First-principles data

formula, system, theory, remark, log10(kf/s⁻¹) at 200 °C, log10(kf/s⁻¹) at 300 °C, log10(kf/s⁻¹) at 400 °C, "log10 kb (s⁻¹ per site, unit coverages) at 300 °C", log10 of the reactive sticking probability at 300 °C
Al(N(CH₃)₂)2(acac)* → Al(N(CH₃)₂)(acac)* + N(CH₃)₂* on the Al/Ir-terminated IrAl(110) surface, acac: acetylacetonate, harmonic transition-state theory on r2SCAN+rVV10//rev-vdW-DF2, the same calculation in rev-vdW-DF2 missed its lab check on barriers, 5.0, 6.5, 7.6, 2.2, 0.0